[evGW0@PBEsol] orthorhombic CSe (Pnma), P = 0.5 GPa (remark: doubtful: the result may owe much to the strain of another method's geometry): reflectance at 589 nm = 11.14 %, refractive index at 589 nm = 2.002, refractive index at 193 nm = 2.511, extinction coefficient at 193 nm = 1.189
[PBEsol] orthorhombic Au2V (Cmcm), uniaxial strain ∥ [100]: -3%: net magnetic moment = 0.00 μB per atom
[HISS] orthorhombic CuCaO2 (Cmmm), under biaxial strain of -1.5% in the (010) plane: energy relative to the unstrained cell = 5.244 meV/atom, mean in-plane stress, positive in tension = -4.931 GPa
[HSEsol] monoclinic Na2CaI4 (C2/m) (remark: doubtful): hole mass (harmonic mean over directions) = 0.910 m_e